According to DFT (r2SCAN), Ti2NiSi2 (Immm, orthorhombic) has a B0 of 173 GPa.